Formula, Case, Functional, Remark, Total energy referenced to the bulk monoclinic (P21/c) crystal and isolated H2O molecules at T = 0 K [meV per cation], "Bulk energy difference ΔE, parent phase minus monoclinic (P21/c) phase [meV per cation]"
free-standing (211) slab of antipolar orthorhombic (Pbca) ZrO2 with 5 cation layers, "indexing cell 10.1 Å × 5.3 Å × 5.1 Å, H2O uptake of 4 per 91 Å² per side", r2SCAN+rVV10, not checked against measurements, 142.9, 21.0
a free-standing (110) film of 6 cation layers cut from tetragonal (P42/nmc) HfO2, "indexed on a 3.6 × 3.6 × 5.2 Å cell, with 4 H2O taken up on each face per 26 Å² cell", one-shot HSE06 on r2SCAN+rVV10 orbitals and geometries, not checked against measurements, -59.2, 155.5